Computed values

According to vdW-DF3-opt2, orthorhombic CuGaSeTe (space group I2$_1$2$_1$2$_1$) has a cell volume per atom of 24.7 A^3/atom.

According to PBEsol, tetragonal Y$_2$MoNbSi$_2$ (space group P$\bar{4}$m2) has a cell volume per atom of 19.5 A^3/atom.